ordered PbZr₀.₅Ti₀.₅O₃ (space group P4mm), at 2.5 GPa | PBEsol | calculated bandgap energy 1.64 eV
L10-ordered MnGa, +1.5% biaxial strain in the (001) plane, other dimensions held | LDA | calculated bandgap energy 0.00 eV